We ran DD-PBE0 on HSE06 geometries on Ga on Al's site next to a vacancy of Al in α-Al2O3 [R-3c] (charge 0, spin 3/2, about C1 symmetry, nucleus: O with 2 Al at 1.87 to 1.93 Å and 1 Ga at 2.03 Å, with the most spin) (remark: a state with opposed spins is lower; the ground state is unsure) and found that its a<sub>iso</sub>(¹⁷O) is -18.0 MHz, its anisotropic ¹⁷O hyperfine coupling constant b (A∥ = a + 2b) is -42.3 MHz, its quadrupolar coupling constant χ of oxygen-17 is -14.0 MHz and its spin-up minus spin-down electron count in the atom's Voronoi cell is 0.825 electrons.

When a surface O atom (bonded to H and 2 La; accepting an H bond from O; 0.1 Å below the adsorbate-free surface's top heavy atom) beside reacted SiH2I2 (split into H2ISi (on O) and I (on La)) on La<sub>2</sub>O<sub>3</sub>(0001) (hexagonal, hydroxylated, 10.0 OH/nm²) (θ = 0.83 nm⁻²) is calculated with r2SCAN ΔSCF on r2SCAN+rVV10 geometries (remark: its lab check passed, but had no case like this; one of several forms of this termination; the surface is metastable, as it has a lower form; the substrate's O line converged slowly; other products may be lower; a little less sure, as it converged slowly), the ΔBE(O 1s) vs. the substrate peak is 2.35 eV and the final-state component of the O 1s CLS (referenced to the substrate line) is 1.37 eV.

When a Ga atom (bonded to 4 O; 3.84 Å from the defect) at an O vacancy holding one H (charge -1; as H on metal; the missing O was bonded to 3 Ga; nearest metals Ga at 1.6 Å, In at 2.2 Å, Ga at 2.3 Å, Ga at 2.9 Å and Ga at 3.4 Å) in amorphous oxide of In and Ga in the atomic ratio 1:2 is calculated with LAK on r2SCAN geometries (remark: such values missed their lab check; a learned potential made the glass; metals trap two of the electrons, and in HSE06 such forms are almost never as stable as charge +1), the ⁷¹Ga NMR quadrupolar coupling parameter C_Q is 17.6 MHz.

When Cu(P(CH3)3)Cp adsorbed on Al-terminated θ-CuAl2(001) precovered with 3.3 (Cp) per nm² (1.83 nm² cell) is calculated with optB88-vdW//rev-vdW-DF2 (remark: the same calculation in rev-vdW-DF2 missed its lab check on clean surfaces; the search may have missed a lower arrangement of the layer), the formation energy (against Cu(P(CH3)3)Cp(g)) is -0.99 eV.

When Sb/Ru(0001) (single adatom, B step, triangular microfacet) is calculated with transition-state theory on RPBE with PBEsol's prefactor (remark: the same calculation in r2SCAN+rVV10 missed its lab check on barriers), the jump rate per path parallel to the step at its foot, 25 °C is 41000 s⁻¹, the jump rate per path parallel to the step at its foot, 100 °C is 1.4e+06 s⁻¹, the jump rate per path parallel to the step at its foot, 250 °C is 7.5e+07 s⁻¹ and the jump rate per path parallel to the step at its foot, 400 °C is 6.9e+08 s⁻¹.

We ran r2SCAN+rVV10 on rev-vdW-DF2 geometries on an ordered monolayer of the amine C12H27N (R-NH2 → RNH2*, R = dodecyl) on bare RuO<sub>2</sub>(110) surface (surface density 3.4 molecules per nm², 2 in each cell) (remark: not checked against measurements; r2SCAN+rVV10's magnetism here may be an artefact; without spin, though the layer may be magnetic) and found that its average reaction energy per adsorbate (uncoated surface and gas as reference, negative = favourable) is -2.97 eV.

We ran r2SCAN+rVV10 on a near-interface V_O–F complex for a-Al<sub>2</sub>O<sub>3</sub> on SnO(001) (1.1 Å deep in a-Al<sub>2</sub>O<sub>3</sub>, measured from interface 1) (remark: one site in one model; includes a wider rearrangement of the stack; not checked against measurements) and found that its binding energy of F relative to a free F atom (positive if bound), charge state 0 before and after binding is 5.34 eV.

When vacancy-mediated migration of scandium in ZrC (zirconium(IV) carbide) [Fm-3m, no. 225] (Zr sublattice, paired with V_Zr, rich limits at the elemental references or the onset of spontaneous vacancy formation, other compounds not considered) is calculated with optB86b-vdW on r2SCAN geometries (remark: the same calculation in r2SCAN missed its lab check; a lower path may be missing; diffusion in real samples may be far faster), the activation energy for diffusion including vacancy formation in the zirconium-rich limit is 12.18 eV and the activation energy for diffusion including vacancy formation in the carbon-rich limit is 10.99 eV.

We ran HSE06 on a rhodium substitutional on germanium in rutile germanium(IV) oxide [P4<sub>2</sub>/mnm, no. 136] (charge +1, spin 1, about D2h symmetry, nucleus: Ge with 6 O at 1.85 to 1.91 Å, 2.93 Å from the atom with the most spin, mean of 2 alike) and found that its germanium-73 quadrupole coupling constant (QCC) is 19.2 MHz, its EFG asymmetry parameter η is 0.68, its spin-up minus spin-down electron count in the atom's Voronoi cell is -0.004 electrons, its integrated s spin density inside the atomic PAW sphere is -0.002 electrons and its PAW-sphere p spin population of the atom is -0.003 electrons.

When the carbon–lanthanum complex (C<sub>O</sub>–La<sub>Hf</sub>) in monoclinic hafnium(IV) oxide [P2<sub>1</sub>/c, no. 14] (at the O site with 4 Hf neighbors (average distance 2.20 Å), spin moment 0 μB in the -1 charge state and 1 μB in the -2 charge state, with the -1 charge state in a metastable structure) is calculated with DD-r2SCAN (remark: a lower electronic state was found; the host also self-traps holes; such values missed their lab check), the photon energy of vertical emission on hole capture at charge -2, if radiative is 2.12 eV and the vertical optical transition energy for hole ionization at q = -1 is 3.88 eV.

We ran rev-vdW-DF2 on MoO<sub>2</sub>I<sub>2</sub> adsorbed on Mo(321) with an H precoverage of 10.8 nm⁻² (cell cross-section 1.11 nm^2) (remark: the layer rearranges into a higher form than its reference, and a lower one may exist; it may split as it lands) and found that its shortest bond between an Mo atom of the adsorbate and an Mo atom of the surface is 2.56 Å, its nearest surface Mo distance from adsorbate I is 2.85 Å, its nearest surface Mo distance from adsorbate O is 2.00 Å, its maximum Mo–I bond distance in the adsorbate is 2.85 Å and its maximum Mo–O bond distance in the adsorbate is 2.04 Å.

When the zinc–zinc complex (Zn<sub>In</sub>–Zn<sub>In</sub>) in c-diindium trioxide (charge -1, spin 1/2, on the In site with 6 O at a mean 2.18 Å and the In site with 6 O at a mean 2.19 Å, about C1 symmetry, nucleus: Zn with 6 O at 2.07 to 2.25 Å, part of the defect, 2.07 Å from the atom with the most spin) is calculated with PBEsol on HSE06 geometries (remark: this charge is never the stable one), the spin-up minus spin-down electron count in the atom's Voronoi cell is 0.043 electrons.